{"compound": "monoclinic ZrO2", "space_group": "P21/c", "system": "Ta on Zr's site next to interstitial H, charge +1, spin 1/2, about C1 symmetry, nucleus: Zr with 7 O at 2.05 to 2.26 Å, 3.54 Å from the atom with the most spin", "method": "DD-PBE0 on HSE06 geometries", "remark": "this charge is never the stable one", "Voronoi atomic spin population ρ [electrons]": 0.007}
{"compound": "4H-SiC", "space_group": "P63mc, #186", "system": "vanadium-for-silicon substitution next to an arsenic-for-silicon substitution, 4H polytype, charge +1, spin 1/2, on the hexagonal site of Si and the quasi-cubic site of Si, about Cs symmetry, nucleus: Si with 4 C at 1.87 to 1.89 Å, 3.11 Å from the atom with the most spin, mean of 2 alike", "method": "PBEsol on HSE06 geometries", "Voronoi atomic spin population ρ [electrons]": 0.006}
{"compound": "zinc-blende SiGe", "space_group": "F-43m, #216", "system": "palladium-for-silicon substitution, an ordered alloy, charge +1, spin 1/2, about C3v symmetry, nucleus: Ge with 4 Si at 2.40 Å, 3.86 Å from the atom with the most spin, mean of 3 alike", "method": "r2SCAN on HSE06 geometries", "remark": "sensitive to the k-mesh", "Voronoi atomic spin population ρ [electrons]": 0.030}
{"compound": "m-HfO2", "system": "yttrium–tungsten defect pair (Y_Hf–W_Hf), charge 0, spin 1/2, about C1 symmetry, nucleus: Y with 7 O at 2.16 to 2.35 Å, part of the defect, 3.31 Å from the atom with the most spin", "method": "DD-PBE0 on HSE06 geometries", "Voronoi atomic spin population ρ [electrons]": 0.001}
{"compound": "zinc-blende GaP", "space_group": "F-43m, #216", "system": "antimony-for-gallium substitution, charge -1, spin 1/2, about C3v symmetry, nucleus: P with 4 Ga at 2.36 to 2.37 Å, 3.85 Å from the atom with the most spin, mean of 3 alike", "method": "r2SCAN on HSE06 geometries", "Voronoi atomic spin population ρ [electrons]": 0.012}
{"compound": "β-Si3N4", "system": "titanium–carbon defect pair (Ti_Si–C_Si), charge -3, spin 1/2, about C1 symmetry, nucleus: Ti with 4 N at 1.91 to 2.07 Å, part of the defect and with the most spin", "method": "DD-PBE0 on HSE06 geometries", "Voronoi atomic spin population ρ [electrons]": 0.906}
{"compound": "c-Si", "system": "chromium–zinc defect pair (Cr_i–Zn_Si), charge -1, spin 5/2, about C3v symmetry, nucleus: Si with 4 Si at 2.32 to 2.41 Å and 1 Cr at 2.51 Å, 2.51 Å from the atom with the most spin, mean of 3 alike", "method": "HSE06 hybrid DFT", "Voronoi atomic spin population ρ [electrons]": 0.089, "PAW-sphere s spin population of the atom [electrons]": -0.005, "PAW-sphere p spin population of the atom [electrons]": 0.013, "d-orbital spin population in the atom's PAW sphere [electrons]": 0.011}
{"compound": "HfZrO4", "space_group": "Pc, #7", "system": "nitrogen–lanthanum defect pair (N_O–La_Hf), polar orthorhombic phase, Hf and Zr in alternate (001) planes, charge +1, spin 1/2, on the O site with 2 Hf and 2 Zr at a mean 2.19 Å, about C1 symmetry, nucleus: La with 7 O at 2.27 to 2.77 Å and 1 N at 2.64 Å, part of the defect, 2.64 Å from the atom with the most spin", "method": "r2SCAN on HSE06 geometries", "remark": "this charge is never the stable one", "Voronoi atomic spin population ρ [electrons]": 0.003}